Simulation summary

As2Se3 in the amorphous state, reaction Se-Se + HF → Se-F + H-Se of one molecule with one Se-Se bond, d(Se–Se) = 2.37 Å for a single typical bond, attacked Se: 1 Se, 1 As, leaving Se: 1 Se, 1 As, 90° to the bond | r2SCAN+rVV10 (remark: a learned potential made the glass) | zero-point vibrational energy correction for the pre-reactive complex with respect to the separated molecule and glass 0.04 eV | ΔE_ZPE for the reaction (starting from the free gas and the empty glass) -0.01 eV
Ga2O3 in the amorphous state, reaction Ga-O + H2S → Ga-SH + H-O of one molecule with one Ga-O bond, a single typical 1.85 Å bond between the attacked Ga (bound to 5 O) and the leaving O (bound to 2 Ga, bond angle 126°) | r2SCAN+rVV10 (remark: a learned potential made the glass; other bonds change too) | zero-point vibrational energy correction for the pre-reactive complex with respect to the separated molecule and glass 0.14 eV